Compound  Symmetry  System  Theory  Lowest optical phonon at the zone centre (negative if imaginary) [cm⁻¹]
CGeSi₆Sn₄  C2  under biaxial strain of -1.2% in the (001) plane  PET-MAD-S 1.6 (machine-learned potential)  79.88